Simulation summary

(benzene)(1,3-cyclohexadiene)ruthenium adsorbed on methyl-functionalized amorphous SiO$_2$ (model of SiOCH) with 2.8 Si-CH$_3$/nm² and 1.4 OH/nm² (in-plane cell area 1.45 nm²) was studied in ωB97M-V//r2SCAN+rVV10 (remark: not checked against measurements; one patch of a glass that a learned potential made; the slab may have a lower form), where its E$_{ads}$ of the molecule (negative = bound) equals -0.91 eV.